Computed values

Crystal & Case & Functional & Remark & Trap energy E$_T$ − E$_V$ for the +2/+1 transition, with respect to the a-Al$_2$O$_3$ valence band [eV] \\
\hline
an O vacancy near the interface of amorphous Al2O3 on amorphous SiO2 & 5.4 Å into the amorphous Al2O3 from interface 2, at a site bonded to 2 Al & r²SCAN & one site in one model; a metastable level in HSE06; the glass itself may hold the carrier; a nearby site is lower; a lower state of another sort isn't counted; includes a wider rearrangement of the stack; not converged with the cell's size; a lower structure may be missing; the same calculation in HSE06 missed its lab check & 4.08 \\